First-principles data

Within r²SCAN+rVV10, Pb$_2$Cu$_3$O$_{14}$N$_2$Se$_2$ (Cmc2$_1$, No. 36) is found to have an electron band mass of 2.40 m0.
Rb$_4$OF$_2$ (Pbam, No. 55) was studied in r²SCAN+rVV10, where its electron band mass equals 0.46 m0.
bischofite (MgCl$_2$·6H$_2$O) was studied in r²SCAN+rVV10, where its electron band mass equals 0.46 m0.
Within r²SCAN+U, NiZnPbO$_4$ (Imma, No. 74) is found to have an electron band mass of 0.25 m0.
Sn$_2$CdMgAs$_4$ (I$\bar{4}$, No. 82) was studied in r²SCAN+rVV10, where its electron band mass equals 0.06 m0.
Ba$_2$SiSe$_4$ (P2$_1$/m, No. 11) was studied in r²SCAN+rVV10, where its electron band mass equals 0.70 m0.
Sr$_4$AsSe$_2$Cl (I4/mmm, No. 139) was studied in r²SCAN+rVV10, where its electron band mass equals 0.40 m0.
ZnSr$_2$SbP (Cmc2$_1$, No. 36) was studied in r²SCAN+rVV10, where its electron band mass equals 0.62 m0.